monoclinic Zr5N5O2 [C2/m, monoclinic], V(N)^{0} defect (4-fold site), 36-atom host supercell, chemical potentials taken from the elemental phases by optPBE-vdW (remark: doubtful: it includes the strain energy of another functional's geometry) => energy of formation 3.52 eV
La2Pd4AuSb3 [P-4m2], neutral Au interstitial, 30-atom cell, from the pure elements by WC (remark: doubtful: it includes the strain energy of another functional's geometry) => energy of formation 1.27 eV
rhombohedral SrZn3 [R-3m, rhombohedral] by r²SCAN => DOS within ~0.2 eV of E_F 0.433 states/eV per atom, average Fermi velocity 7.239 10⁵ m/s
BaO, (10-10)-oriented film, thickness ≈ 8 Å by HSE06 => E_vac − E_CBM 0.85 eV
tetragonal MoIr2 [I41/amd, tetragonal], (101) surface plane, 7.6 Å slab by r²SCAN => calculated energy band gap 0.00 eV
Hf2CrSi2 [P4/mbm], neutral Hf vacancy, 30-atom cell by r²SCAN => DOS within ~0.4 eV of E_F 0.597 states/eV per atom, spin polarisation in the vicinity of the Fermi level -10.26 %, total magnetization of the cell 12.12 μB, highest spin moment of any atom 2.760 μB
CaSe2O5 [C2/c], neutral Cu interstitial, 32-atom cell, from the pure elements by mBEEF (remark: doubtful: it includes the strain energy of another functional's geometry) => energy of formation 1.87 eV
cubic LaAuSn [F-43m, cubic], (110) surface plane, 12.2 Å slab by PET-MAD-S 1.6 (machine-learned potential) => specific surface energy 1.05 J m-2
tetragonal Pt4PdCu4 [I4/mmm, tetragonal], (110) surface plane, 11.3 Å slab by r²SCAN => DOS within ~0.2 eV of E_F 0.810 states/eV per atom
orthorhombic ordered In0.5Ga0.5As [Amm2, orthorhombic], (010) surface plane, 8.2 Å slab by SG4 => work function 4.34 eV
monoclinic Nb3W4Mo4 [C2/m, monoclinic], (110) surface plane, 8.9 Å slab by vdW-DF2 => DOS within ~0.2 eV of E_F 0.819 states/eV per atom
trigonal ZrRh3Zn2 [P-3m1, trigonal], (10-10) surface plane, 3.8 Å slab by GGA-PBEsol (remark: doubtful) => DOS within ~0.2 eV of E_F 0.805 states/eV per atom
orthorhombic ZrAuAl2 [Cmcm, orthorhombic], (001) surface plane, 13.4 Å slab by AM05 => calculated energy band gap 0.00 eV
Li4Pt3Si [R32], Bi substituting for Si, 1 in 4 by LAK (remark: doubtful: it includes the strain energy of another functional's geometry) => substitution energy E_sub 2.90 eV
WSTe, neutral S vacancy in a sheet, 36-atom cell, from the pure elements by LDA (remark: doubtful: it includes the strain energy of another functional's geometry) => energy of formation 3.52 eV
cubic Mn2ZnGa [Fm-3m, cubic], (110) surface plane, 4.1 Å slab by HSE06 => work function 4.05 eV
La4Ag3Cu [P4/mmm], (110) surface, 13.1 Å film by r²SCAN => work function 2.84 eV
Nb2CSTe [P3m1] by SevenNet-l3i5+D3(BJ) (machine-learned potential) => bulk modulus B_0 57 GPa
La3Ru2Zn9 [C2/m], neutral Ru-on-La antisite (17-fold site), 28-atom cell, from the pure elements by HSE06 (remark: doubtful: it includes the strain energy of another functional's geometry) => energy of formation 2.79 eV
monoclinic YIrO5 [C2/c, monoclinic], F(O) defect (site 1 of 3), sublattice concentration 1/20 by HSE06 => DOS within ~0.4 eV of E_F 0.280 states/eV per atom
monoclinic NbWTi4Si2C8 [Pm, monoclinic] by optB88-vdW (remark: doubtful: it includes the strain energy of another functional's geometry) => heat of formation -0.12 eV atom⁻¹
monoclinic Ag2H2OFI [P21, monoclinic], Br(F) defect, sublattice concentration 1/4 by GW (G0W0@r2SCAN) => calculated maximum gap around the Fermi energy 2.902 eV, calculated HOMO-LUMO energy gap ΔE_HL 2.902 eV
K2HgCl4 [C2/m], (001) surface, 13.8 Å film by HSE06 => mean distance to the closest neighbouring atom 2.761 Å, extent of the slab's atomic coordinates along the surface normal 11.28 Å, minimum distance between any two atoms 2.391 Å
SrGe2I5Br [Cm] by rev-vdW-DF2 => volume per atom 38.3 A^3/atom